According to HSE06, F on O's site next to interstitial F in monoclinic ZrO2 in P21/c (charge -1, spin 1/2, on the O site with 3 Zr at a mean 2.09 Å, about C1 symmetry, nucleus: Zr with 6 O at 2.03 to 2.30 Å and 1 F at 2.34 Å, 3.42 Å from the atom with the most spin) (remark: hardly checked against measurements for such a metal; the orbital term is left out, and may be large; the isotropic part lacks core polarization) has a ⁹¹Zr anisotropic hyperfine coupling constant b (A∥ = a + 2b) of -0.89 MHz.